Computed values

With r²SCAN+U, with HSE06's ε∞, we obtain for Cu2Ti3O8 in C2/m a max. Gamma-point phonon frequency (incl. LO/TO splitting) of 761 cm-1 and a zero-frequency birefringence of 2.73.

With r²SCAN+U, with HSE06's ε∞, we obtain for Mn$_{5}$V$_{4}$O$_{12}$ in C2/c, no. 15 a max. Gamma-point phonon frequency (incl. LO/TO splitting) of 715 cm-1 and a zero-frequency birefringence of 0.439.